We ran LDA on the (110) surface of Fe2PtPd (Pmmm) (6.5 Å film) (remark: doubtful) and found that its spin polarisation near the Fermi level is -59.01 %.